formula & symmetry & system & theory & remark & result \\
\hline
2H-molybdenum disulfide & P6₃/mmc, no. 194 & Crᵢ defect & r2SCAN+rVV10 with HSE06 band edges & further charges may be stable & zero-phonon energy for electron capture at a centre of charge +2 1.27 eV; dFC (electron capture, initial charge state +2) 0.07 eV; PL peak position for radiative electron capture by the +2 charge state 1.20 eV; 300 K emission peak width (FWHM) for capture of a CBM electron by the +2 charge state 0.14 eV \\
WBa₂O₃F₄ & Cc, no. 9 & Wᵢ defect & r2SCAN with HSE06 band edges & further charges may be stable & 0–0 transition energy for hole capture starting from charge state +4 3.00 eV; relaxation energy for hole capture in charge state +4 1.50 eV; luminescence band maximum for radiative capture of a hole by the defect with charge +4 1.50 eV; emission FWHM at 300 K for hole capture in charge state +4 0.78 eV \\